## CaSiGe (P3m1)
DFT (r2SCAN) results
remark: doubtful: it includes the strain energy of another functional's geometry
energy of mixing from CaGe2 and CaSi2 in the P-3m1 structure: 14.33 meV/atom